First-principles data

compound	symmetry	case	functional	result
tetragonal Ti8Fe2ZnCd	I4/mmm, #139	uniaxial [001] strain of +0.75%	TASK	near-Fermi-level density of states (DOS, window half-width ≈ 0.4 eV) 0.613 states/eV per atom
trigonal Ru7Al2	P-3m1, #164	-	HSE06	magnetic moment 0.30 μB/atom
BaPdZn2	R-3m	+1.2% biaxial strain in the (0001) plane	HSE06	volume 25.2 Å3/atom
SnGe3	R-3m	+3% uniaxial strain along [11-20]	MS0	near-Fermi-level density of states (DOS, window half-width ≈ 0.2 eV) 0.042 states/eV per atom